Calculated properties

F solute at the Σ19 (116)/[1-10] symmetrical tilt grain boundary of bcc Mo, 1 solute atom per 0.61 nm² | r2SCAN (remark: this method missed its lab check) | solute binding energy at the most stable site relative to a substitutional site in bulk Mo, negative if bound -3.15 eV
process CH3C(O)OOH + Si(GeH3)(OSiH3)3 → CH3COOH + Si(OGeH3)(OSiH3)3 in the aqueous phase, non-ionized species at 1 mol·L⁻¹ in pure water, solvent not modeled explicitly | LC-ωPBE-D3(BJ)/SMD//B3LYP-D4 (remark: checked against only a few measurements) | Gibbs free energy of reaction at 25 °C -471.8 kJ mol⁻¹
OH-terminated amorphous HfO2 (6.7 OH nm⁻²), O atom (in C5HF6O2; bonded to C; accepting an H bond from O) of reacted hexafluoroacetylacetone (enol) (split into C5HF6O2 (on Hf) and H (on O)), at a coverage of 0.84/nm² | r2SCAN+rVV10 (remark: one small patch, and a learned potential made the glass; other products may be lower) | O-C bond distance 1.24 Å | d(H···A) of the H-bond accepted from O 1.69 Å | vertical distance above the highest heavy atom of the adsorbate-free surface -0.6 Å
Cu (Fm-3m), chlorine diffusing interstitially | r2SCAN (remark: not checked against measurements; the small cell strains the interstitial, raising its energy; the small cell strains the saddle, raising its energy) | 3D migration energy barrier E_m without zero-point correction 0.32 eV | zero-point-corrected energy barrier to three-dimensional migration 0.31 eV
initially bare AlN(10-10), after adsorbing 9.7 HBr per nm², 0.93 nm² cell | r2SCAN+rVV10 (remark: a rebuilt layer, which a real surface needn't reach) | number of cleaved back bonds in the supercell 3
non-crystalline InGaZnO4, O atom (bonded to 1 In, 1 Ga and 1 Zn at 1.80 to 2.13 Å), non-defective cell, melt-quench realization 7 | LAK on r2SCAN geometries (remark: such values missed their lab check; a learned potential made the glass) | electric quadrupole coupling constant C_Q of the O-17 nucleus 3.91 MHz
a single Cu adatom on TiN(111), with a full layer of O in the places of the next N, and H on one O in three | transition-state theory on rev-vdW-DF2 with r2SCAN+rVV10's prefactor (remark: the same calculation in r2SCAN+rVV10 missed its lab check on barriers; the adatom is only metastable, as it can react with the surface; an idealized termination) | Γ_hop per path in the easiest direction at 25 °C 1.2e+11 s⁻¹ | Γ_hop per path in the easiest direction at 100 °C 2.7e+11 s⁻¹
the gas-phase dissociative electron attachment e⁻ + TMDSO → (CH3)2SiHOSi(CH3)2⁻ + H, parent molecule: 1,1,3,3-tetramethyldisiloxane | r2SCAN-D4//ωB97X-D3(BJ) (remark: not checked against measurements) | thermodynamic threshold energy at 0 K 2.91 eV
organosilicate glass (SiCOH) with one methyl group to three Si (modelled as Si30C10O55H30), reaction Si-CH3 + HCl → Si-Cl + CH4 of one molecule with one Si-CH3 bond, at one 1.84 Å bond picked for a low product, with the attacked Si bonded to 3 O and 1 C, and the leaving C to 3 H and 1 Si at angles of 111°, 111° and 111° to the bond | r2SCAN+rVV10 (remark: this method missed its lab check on reaction energies; the glass is a bond-switching model) | reaction Gibbs energy including by-product desorption to the gas phase at 25 °C and 1 bar of each gas -0.93 eV | reaction Gibbs energy including by-product desorption to the gas phase at 400 °C and 1 bar of each gas -0.88 eV | reaction Gibbs energy including by-product desorption to the gas phase at 900 °C and 1 bar of each gas -0.79 eV
amorphous Si3N4 with 4.3 NH2 and 4.3 NH per nm², reaction N-H* + Hf(OtBu)4 → N-Hf(OtBu)3* + tBuOH (Hf(OtBu)4 = tetrakis(tert-butoxo)hafnium) at a full inhibitor layer of acetylacetone (enol) (bound by Hacac + NH2* → C5H7O2* + NH3; 3.4 per nm²), less one molecule per cell,, 1.16 nm² cell | ωB97M-V//r2SCAN+rVV10 (remark: not checked against measurements; a higher saddle may lie on the way; crowded by its periodic images; its edge-sharing tetrahedra may be unusually reactive; one patch of a glass that a learned potential made; the slab has a lower form) | activation energy from the adsorbed state 3.85 eV
isolated Cu adatom on Al(111) | r2SCAN+rVV10 (remark: this method missed its lab check on barriers) | lowest hopping diffusion barrier 0.037 eV | energy barrier for the exchange mechanism with a surface atom 0.555 eV
clean Si(111)-2×2 with adatoms, band of the Si-H stretch of SiH bonded to four Si (one mode per cell) at the reacting site after the step BH3(g) → BH2* + H* (at an adatom and the nearest rest atom (bare Si and bare Si)), in-plane cell area of 1.5 nm² | rev-vdW-DF2 (remark: the product may have lower forms) | harmonic normal-mode frequency 2042 cm^-1
hydroxylated low-quartz SiO2(0001) with 9.7 × 10^14 cm⁻² geminal silanols, after adsorbing 4.2 × 10^14 cm⁻² HF, reaction HF(g) → HF(surface, split or whole), surface area of 1.44 nm² per cell | RPA@PBEsol//r2SCAN+rVV10 (remark: not checked against measurements; a rebuilt layer, which a real surface needn't reach) | coverage-averaged reaction energy, 0 → this coverage -0.64 eV
Si–Si oxidation in SiF3–Si(SiH3)3 (Si cluster model) by CH3COOOH(aq), stepwise oxidative pathway, 1 M etchant, 3 added explicit waters | LC-ωPBE-D3(BJ)/SMD//B3LYP-D4 (remark: this method missed its lab check) | Gibbs energy change ΔG for forming the prereaction complex from the separated reactants at 25 °C 26.2 kJ mol⁻¹ | Gibbs free energy of the first transition state (Si-O bond formation and H transfer) relative to the separated reactants at 25 °C 33.8 kJ mol⁻¹ | G_rel of the intermediate (adduct, 25 °C, separated reactants as reference) 24.7 kJ mol⁻¹ | Gibbs free energy of TS2 (Si–O formation, Si–Si and O–O cleavage, H transfer) relative to the separated reactants at 25 °C 66.2 kJ mol⁻¹ | Gibbs free energy of the product complex relative to the separated reactants at 25 °C -480.9 kJ mol⁻¹
wz-AlN with a cation-site In concentration of 8.33%, (0001) growth plane, +2% biaxial strain, one quasi-random Al44In4N48 simulation cell, free of domain walls | LDA (remark: not checked against measurements) | stiffness matrix element C11 343 GPa | stiffness matrix element C12 113 GPa | stiffness matrix element C13 108 GPa | stiffness matrix element C33 305 GPa | stiffness matrix element C44 113 GPa
bare Au(111) surface, ordered monolayer of the alkyne C20H38 (R-C≡CH → RCC* + ½ H2, R = octadecyl), molecules packed at 5.49 per nm², 2 to a cell | BEEF-vdW on rev-vdW-DF2 geometries (remark: not checked against measurements; without the herringbone reconstruction) | grafting energy per molecule from the vapour onto the ungrafted surface (favourable when negative) -0.45 eV | work function of the bare surface 5.37 eV
Y/Nb co-substituted Pca2₁ ZrO2 (Y on 6.25% of cation sites, Nb on 6.25% of cation sites), (001) film, ε_xx = ε_yy = -2%, single SQS cell (Zr28Y2Nb2O64) | r2SCAN (remark: not checked against measurements) | calculated VBM–CBM gap (counting any defect levels) 3.6 eV
antipolar orthorhombic (Pbca) HfO2 doped with 6.25 cat.% In, charge-compensated by oxygen vacancies on 1.56% of the O sites, zero stress, one Hf30In2O63 special quasirandom structure (SQS) | LDA (remark: not checked against measurements) | shortest edge length of the pseudo-cubic unit cell 4.964 Å | intermediate edge length of the pseudocubic cell 5.006 Å | long-axis lattice parameter of the pseudocubic cell 5.184 Å
aqueous [CeF5(H2O)2]⁻, pentagonal bipyramidal, singlet | B3LYP-D4/C-PCM with 12 explicit outer waters | mean Ce–F bond distance 2.187 Å | mean cerium–oxygen distance for inner-sphere water ligands 2.542 Å | number of hydrogen bonds accepted from the solute by outer-shell water molecules 4 | hydrogen-bond number N_HB (donor: outer waters, acceptor: solute) 8
SrIrP (P213), crystal structure from r2SCAN | HSE06 | ballistic conductance per unit area across the (001) plane 0.184 ×10¹⁵ S/m² | ballistic conductance per unit area across the (110) plane 0.194 ×10¹⁵ S/m² | ballistic conductance per unit area across the (111) plane 0.207 ×10¹⁵ S/m²
the gas-phase dissociative ionization e⁻ + MoHCl → MoH + Cl⁺ + 2 e⁻ | B2GP-PLYP-D3(BJ)//ωB97X-D3(BJ) (remark: not checked against measurements) | thermodynamic threshold energy at 0 K 16.81 eV
wz-GaN with a cation-site Yb concentration of 25%, zero stress, one Ga36Yb12N48 special quasirandom structure (SQS) | HSE06 (remark: not checked against measurements) | static dielectric constant perpendicular to c at fixed strain 10.10 | static dielectric tensor component ε_33 at fixed strain 12.35
intermediate complex in the ligand exchange MoBr4 + Al(CH3)2Cl → MoBr3Cl + Al(CH3)2Br in the gas phase, spin multiplicity 3, containing both old and new bonds | PBE0-D3(BJ)//ωB97X-D3(BJ) (remark: not checked against measurements) | ΔH(298 K) relative to separated reactants -75.6 kJ mol⁻¹
D022 Al3Ti, tetragonal D0_22-ordered, space group I4/mmm (No. 139) | HSE06 (remark: not checked against measurements) | ballistic conductance per unit area across the (001) plane 0.496 ×10¹⁵ S/m² | ballistic conductance per unit area across the (100) plane 0.546 ×10¹⁵ S/m² | ballistic conductance per unit area across the (110) plane 0.494 ×10¹⁵ S/m² | ballistic conductance per unit area across the (101) plane 0.540 ×10¹⁵ S/m² | ballistic conductance per unit area across the (111) plane 0.502 ×10¹⁵ S/m² | average Sharvin conductance per unit area over all plane orientations 0.520 ×10¹⁵ S/m²
single Cu adatom on Ta(110) with Ga in a quarter of its top layer | transition-state theory on PBEsol with r2SCAN+rVV10's prefactor (remark: not checked against measurements; the added element's arrangement is assumed; the prefactor is assumed, and may be tenfold off) | exchange frequency per pathway with a surface atom at 25 °C 1.7 s⁻¹ | exchange frequency per pathway with a surface atom at 100 °C 510 s⁻¹ | exchange frequency per pathway with a surface atom at 250 °C 340000 s⁻¹ | exchange frequency per pathway with a surface atom at 400 °C 1.2e+07 s⁻¹
Th at the Σ11 (113)[1-10] symmetric tilt grain boundary in fcc Ir, one solute atom per 0.86 nm² | PBEsol (remark: the same calculation in r2SCAN missed its lab check) | solute binding energy at the most stable site relative to a substitutional site in bulk Ir, negative if bound -1.17 eV
a-In–Ga–Zn–O with cation ratio In:Ga:Zn = 1:1:4, O atom (neighbours Zn at 1.90 Å (which has 4 O), Zn at 2.05 Å (5 O), In at 2.11 Å (5 O); 2.38 Å from the defect) at interstitial H (charge 0; as H on metal; nearest metals Zn at 1.8 Å, Zn at 1.8 Å, Ga at 3.1 Å, In at 3.1 Å and Zn at 3.2 Å) | LAK on r2SCAN geometries (remark: a learned potential made the glass; the structure isn't a minimum in HSE06; this form is never the stable one in HSE06) | spin-up minus spin-down s-electron count in the atomic PAW sphere 0.005 electrons | on-site p spin magnetisation within the PAW radius 0.166 electrons
MoSSe/MoSe2 heterobilayer with AbA CbC stacking (top layer S-Mo-Se from the bottom up), anion positions in capital letters, lowest plane first, strained to remove the lattice mismatch | HSE06 on r2SCAN+rVV10 geometries (remark: not checked against measurements) | K-point valence band edge referenced to the upper vacuum level -4.978 eV | VBM weight on layer 1 from the bottom 100 % | VBM weight on layer 2 from the bottom 0.00 % | conduction band edge at K with respect to the vacuum level above the slab -3.811 eV | CBM weight on layer 1 from the bottom 0.00 % | CBM weight on layer 2 from the bottom 100 %
*RuO2 → *RuO + *O on RuAl(100) (Al-terminated) | optB88-vdW//rev-vdW-DF2 (remark: the same calculation in rev-vdW-DF2 missed its lab check; an earlier saddle may be higher; only an estimate, as no saddle converged) | intrinsic activation energy of the surface step, from the adsorbed reactant 0.47 eV | TS energy vs. gas-phase reactant -5.97 eV
gas-phase reaction TaF3Cl2 → TaF2Cl2 + F | CCSD(T)//PBE0-D3(BJ) | bond strength as the dissociation enthalpy at T = 298 K 556.1 kJ mol⁻¹
isolated Na⁰–Ir⁰ atom pair, lowest electronic state found, positive when Ir carries the partial positive charge | scalar-relativistic r2SCAN | net electric dipole at a pair distance of 0.25 Å 2.44 D | net electric dipole at a pair distance of 0.3 Å 1.45 D | net electric dipole at a pair distance of 0.35 Å 1.20 D | net electric dipole at a pair distance of 0.4 Å 0.35 D | net electric dipole at a pair distance of 0.45 Å -0.85 D | net electric dipole at a pair distance of 0.5 Å 0.33 D
transition state of the gas-phase ligand exchange InCp + Al(CH3)3 → In(CH3) + Al(CH3)2Cp, singlet PES | ωB97X-D3(BJ) | length of the In-C bond being cleaved 3.87 Å | MBO of the breaking In–C bond 0.00 | length of the Al-C bond being cleaved 4.09 Å | MBO of the breaking Al–C bond 0.00 | incipient In–C bond distance 2.22 Å | Mayer bond order (MBO) of the In–C bond being formed 0.97